When the Zn$_\text{Al}$ defect in wurtzite aluminum nitride (charge 0, spin 1/2, about C3v symmetry, nucleus: Al with 4 N at 1.89 to 1.90 Å, 4.91 Å from the atom with the most spin, mean of 3 alike) is calculated with PBEsol on HSE06 geometries (remark: the isotropic part lacks core polarization), the isotropic ²⁷Al hyperfine coupling a is 0.97 MHz and the axial ²⁷Al hyperfine coupling b (A∥ = a + 2b) is 1.31 MHz.
When F$_\text{O}$–Hf$_\text{Al}$ in α-alumina (charge +1, spin 1/2, about C1 symmetry, nucleus: Al with 6 O at 1.84 to 2.00 Å, 3.61 Å from the atom with the most spin) is calculated with HSE06 hybrid DFT (remark: the isotropic part lacks core polarization), the isotropic ²⁷Al hyperfine coupling a is 17.7 MHz and the axial ²⁷Al hyperfine coupling b (A∥ = a + 2b) is 0.97 MHz.